{"formula": "partially F-exchanged GaN(10-10) (4.1 OH per nm² replaced by F), originally with one OH on each top Ga and one H on each top N", "case": "0.99 nm² cell", "xc": "r2SCAN+rVV10", "number of back bonds broken in the simulation cell": 0}
{"formula": "fluorinated h-La2O3(0001) with F, rearranged, in which 5.0 O/nm² have each become 2 F", "case": "1.20 nm² cell", "xc": "r2SCAN+rVV10", "number of back bonds broken in the simulation cell": 0}
{"formula": "initially bare rutile SnO2(110), after replacing 7.0 O per nm² by S", "case": "1.29 nm² cell", "xc": "r2SCAN+rVV10", "remark": "sensitive to the slab's thickness", "number of back bonds broken in the simulation cell": 0}
{"formula": "diamond(111), with one H on each top C atom, after adsorbing 2.3 HF per nm²", "case": "0.88 nm² cell", "xc": "r2SCAN+rVV10", "remark": "a rebuilt layer, which a real surface needn't reach", "number of back bonds broken in the simulation cell": 1}
{"formula": "initially clean Rh(111) after adsorption of 4.0 Br atoms per nm²", "case": "0.75 nm² cell", "xc": "r2SCAN+rVV10", "remark": "r2SCAN+rVV10's magnetism here may be an artefact", "number of back bonds broken in the simulation cell": 0}
{"formula": "rearranged OH-terminated amorphous Al2O3 with 0.9 OH/nm² replaced by F", "case": "1.11 nm² cell", "xc": "r2SCAN+rVV10", "remark": "a rebuilt layer, which a real surface needn't reach; one patch of a glass that a learned potential made", "number of back bonds broken in the simulation cell": 1}